Calculated properties

Sr6PbFe4O10Cl6 in P4/mmm was studied in r2SCAN+U, where its atomic volume equals 18.1 Å3/atom.
Within r2SCAN+U, the barium tungsten oxide Ba3WO6 in P21/c is found to have an atomic volume of 16.3 Å3/atom.
Within r2SCAN+rVV10, Ge2Te3 in P-31m is found to have an atomic volume of 33.6 Å3/atom.
Cu2CdSiTeSe3 in Cm was studied in DFT (r2SCAN), where its atomic volume equals 23.7 Å3/atom.